Simulation summary

orthorhombic MgPt$_{3}$O$_{6}$ [Cmmm, orthorhombic]; r²SCAN with HSE06 band edges; p type limit above valence band: -1.02 eV; n type limit below conduction band: 0.79 eV
triclinic CaCrP$_{2}$O$_{7}$(101) surface [P-1, triclinic], top layer half a plane of O, then Cr; r²SCAN+U; surface energy: 0.51 J/m2
tetragonal rutile SnO$_{2}$, nitrogen at the oxygen position (N$_{O}$); r²SCAN (remark: N_O(+4) may not be converged; the host may rearrange around N_O(+4)); transition level above valence band (+4/0): -0.21 eV
rhombohedral CdGaPS [R3m, rhombohedral], vacant gallium site (Va$_{Ga}$), defect formation energy minimized over growth conditions; r²SCAN with HSE06 band edges; formation energy with Fermi level at valence band top (charge -3): 7.41 eV